Computed values

At the SevenNet-0 (machine-learned potential) level, CuCr2S4 in Fd-3m (starting from the I41/amd structure) shows a formation enthalpy of -0.7 eV atom⁻¹.
At the GGA-PBE level, Zr9V3ReSi in P63/mmc shows a formation enthalpy of -0.2 eV atom⁻¹.
According to PET-OMat-S (machine-learned potential), TaNb2C3 in C2/m (C2/m ordered phase) has a formation enthalpy of -0.6 eV atom⁻¹.
At the SevenNet-l3i5 (machine-learned potential) level, BaPbZr2O6 in Amm2 shows a formation enthalpy of -2.8 eV atom⁻¹.
According to LDA, AuBi3 in Pm-3m has a formation enthalpy of 0.2 eV atom⁻¹.
When HfO2 (phase not stated) is measured, the formation enthalpy is -1094 kJ/mol. According to GGA-PBE, HfO2 in Pca21 (remark: doubtful: it includes the strain energy of another functional's geometry) has a formation enthalpy of -3.6 eV atom⁻¹.
At the GGA-PBEsol level, MoMn2Si in Fm-3m shows a formation enthalpy of -0.4 eV atom⁻¹.
At the GGA-PBEsol level, BaMg2Bi2 in P-3m1 shows a formation enthalpy of -0.6 eV atom⁻¹.
According to LAK, HfWN2 in P3m1 (remark: doubtful: it includes the strain energy of another functional's geometry) has a formation enthalpy of -0.7 eV atom⁻¹.
In experiments on TaC (Fm-3m), the formation enthalpy is -35 kcal/mol (298 K). At the GGA-PBEsol level, rock salt TaC in Fm-3m shows a formation enthalpy of -0.7 eV atom⁻¹.
At the r²SCAN level, ZrTaSi2 in P21/m (remark: doubtful: it includes the strain energy of another functional's geometry) shows a formation enthalpy of -0.7 eV atom⁻¹.
According to rVV10, ordered Hf0.5Ti0.5WSi2 in Pm (remark: doubtful: it includes the strain energy of another functional's geometry) has a formation enthalpy of -0.2 eV atom⁻¹.